* Zn2AuAl (space group P4/mmm), on the lattice of Ag2AuAl: r²SCAN DOS within ~0.2 eV of EF 0.306 states/eV per atom
* Ba2 In1 Sn1 (space group Cm): r²SCAN DOS within ~0.2 eV of EF 0.674 states/eV per atom, Fermi-surface average of vF 3.587 10⁵ m/s
* Ag1 Cu1 O4 Se1 (space group I-4): mBEEF DOS within ~0.2 eV of EF 0.352 states/eV per atom
* Sn6SiC (space group P3m1): LDA+SOC DOS within ~0.2 eV of EF 0.285 states/eV per atom
* Al1 Co2 Sn2 (space group P-3m1), -1% biaxial strain parallel to (10-10): HSE DOS within ~0.2 eV of EF 0.245 states/eV per atom, ΔE vs. the undeformed cell 2.596 meV per atom, ⟨σ∥⟩ (tension positive) -2.601 GPa
* Bi2 Fe1 Y6 (space group P-62m): HSE DOS within ~0.2 eV of EF 0.609 states/eV per atom, spin polarization around the Fermi energy 52.65 %, largest local magnetic moment (spin contribution) 3.145 μB
* Se4 Ti1 Zr1 (space group P2/m): rVV10 DOS within ~0.2 eV of EF 0.215 states/eV per atom
* As2 Cr3 O2 Pb2 (space group I-4m2), -1% biaxial strain parallel to (001): HSE (remark: doubtful) DOS within ~0.2 eV of EF 0.270 states/eV per atom, spin polarization around the Fermi energy 42.20 %, largest local magnetic moment (spin contribution) 3.668 μB, ΔE vs. the undeformed cell 1.259 meV per atom, ⟨σ∥⟩ (tension positive) -1.139 GPa
* CoNiCu (space group P3m1): optB88-vdW DOS within ~0.2 eV of EF 1.049 states/eV per atom, Fermi-surface average of vF 3.027 10⁵ m/s, spin polarization around the Fermi energy -67.06 %, largest local magnetic moment (spin contribution) 1.511 μB
* In1 S1 (space group Fm-3m), 1.5 GPa: rSCAN DOS within ~0.2 eV of EF 0.458 states/eV per atom, Fermi-surface average of vF 8.111 10⁵ m/s
* CaSc2FeS6 (space group R-3): mTASK DOS within ~0.2 eV of EF 0.439 states/eV per atom, spin polarization around the Fermi energy 81.15 %, largest local magnetic moment (spin contribution) 3.669 μB
* La1 O6 Rh2 (space group P-31m), +2.4% biaxial strain parallel to (10-10): WC DOS within ~0.2 eV of EF 0.496 states/eV per atom, spin polarization around the Fermi energy -6.41 %, largest local magnetic moment (spin contribution) 0.751 μB
* Cr1 Mo2 N4 Ta1 (space group P-3m1): TM DOS within ~0.2 eV of EF 0.466 states/eV per atom
* As2 Cu1 O6 Pt1 (space group R3): r²SCAN DOS within ~0.2 eV of EF 0.338 states/eV per atom, spin polarization around the Fermi energy -99.00 %, largest local magnetic moment (spin contribution) 0.602 μB
* Zr2TaTe6 (space group C2/m), +1.5% shear strain between [100] and [010]: r²SCAN+D3(BJ) DOS within ~0.2 eV of EF 0.432 states/eV per atom, ΔE vs. the undeformed cell 0.495 meV per atom, σ_shear 0.367 GPa
* zeta′-Au5Sn, +3% [0001]/[1-100] shear strain: r²SCAN DOS within ~0.2 eV of EF 0.269 states/eV per atom, σ_shear 0.882 GPa
* Co7 Ti3 (space group C2/m): GGA-PBEsol DOS within ~0.2 eV of EF 1.101 states/eV per atom
* Ca2 Ge3 La1 Pd1 Pt2 (space group Amm2), at the lattice parameters of Ca2LaPt2PdSn3: DFT-LDA DOS within ~0.2 eV of EF 0.554 states/eV per atom
* Co3 Ni4 (space group I4/mmm): GGA-PBEsol DOS within ~0.2 eV of EF 1.089 states/eV per atom, spin polarization around the Fermi energy -71.82 %, largest local magnetic moment (spin contribution) 1.657 μB
* Ga5 Hf3 (space group Pmmm): r²SCAN DOS within ~0.2 eV of EF 0.435 states/eV per atom
* Cu3 Ir2 Mo3 (space group R32): r²SCAN-L DOS within ~0.2 eV of EF 0.713 states/eV per atom
* FeAl6Ge2 (space group P-62m): DFT-LDA DOS within ~0.2 eV of EF 0.285 states/eV per atom
* Ca3 Cu4 Sr1 (space group P3m1), +2% [1-100] uniaxial strain, lateral dimensions fixed: r²SCAN DOS within ~0.2 eV of EF 0.517 states/eV per atom, ΔE vs. the undeformed cell 2.328 meV per atom, applied uniaxial stress (σ > 0 for tension) 1.332 GPa
* Mo1 Nb5 Sn2 (space group P-4m2), -3% biaxial strain parallel to (001): HSE DOS within ~0.2 eV of EF 0.534 states/eV per atom
* Pt2AgCu3Al2 (space group R3m): GGA-PBEsol DOS within ~0.2 eV of EF 0.292 states/eV per atom
* Fe1 P2 Ru1 (space group P21/m), +0.5% biaxial strain parallel to (001): r²SCAN DOS within ~0.2 eV of EF 0.331 states/eV per atom, spin polarization around the Fermi energy -17.80 %, largest local magnetic moment (spin contribution) 0.605 μB
* Mo3 Ru5 (space group P4/mmm): HSEsol (remark: doubtful) DOS within ~0.2 eV of EF 0.442 states/eV per atom
* MnPd3Cu4 (space group Immm): r²SCAN DOS within ~0.2 eV of EF 0.287 states/eV per atom, spin polarization around the Fermi energy -11.89 %, largest local magnetic moment (spin contribution) 4.132 μB
* Ti4WIn3 (space group P4/mmm): r²SCAN DOS within ~0.2 eV of EF 0.727 states/eV per atom
* Ag1 Au2 Zn1 (space group P4/mmm): r²SCAN DOS within ~0.2 eV of EF 0.266 states/eV per atom, Fermi-surface average of vF 10.43 10⁵ m/s
* In1 Ni1 Sb1 (space group F-43m): DFT-LDA DOS within ~0.2 eV of EF 0.362 states/eV per atom, Fermi-surface average of vF 7.547 10⁵ m/s, VRH shear modulus G 39.78 GPa, polycrystalline Young's modulus (Hill) 106.0 GPa, elastic constant C11 171.7 GPa, elastic constant C12 72.46 GPa
* Cu8 Li1 (space group I4/mmm): DFT-LDA DOS within ~0.2 eV of EF 0.303 states/eV per atom